First-principles data

rhombohedral TiAl₂Cu₂ (R3̄m) by WC (remark: doubtful: it includes the strain energy of another functional's geometry) => energy relative to the composition-weighted average of TiCu₄ and TiAl₄ in their I4/m forms -27.40 meV atom⁻¹
monoclinic TiAl₃Cu (Cm) by DFT (r2SCAN) (remark: doubtful: it includes the strain energy of another functional's geometry) => energy relative to the composition-weighted average of TiCu₄ and TiAl₄ in their I4/m forms 10.33 meV atom⁻¹